Within ωB97M-V//r2SCAN+rVV10, the etch step *HfCl2 + HCl(g) → *HfCl2-Cl + H (on 1 O), where Cl is shared with Hf (HCl splitting its H-Cl bond; once the site has reacted with 2 HCl) on clean m-HfO2(001) (1.06 nm² cell) (remark: not checked against measurements; the surface is metastable, as it has a lower form) is found to have an energy change from the separated reactants to the product of -1.14 eV. A C atom (in C4H11N2Sb; bonded to 2 H and N) of the adsorbed product of the step O-Sb(NMe2)2* + H → O-Sb(NMe2)(NMeCH2)* + H2 (earlier: Sb(NMe2)3 binds at O-H and loses NMe2 as HNMe2) on (101) face of alpha-cristobalite SiO2 carrying 4.9 hydroxyls per square nanometre as single silanols (coverage 0.61 per nm²) was studied in r2SCAN+rVV10 (remark: the product may have lower forms), where its C–H bond length equals 1.08 angstrom, its C–N bond length equals 1.36 angstrom and its z coordinate relative to the highest non-hydrogen atom of the slab without adsorbate equals 1.5 angstrom.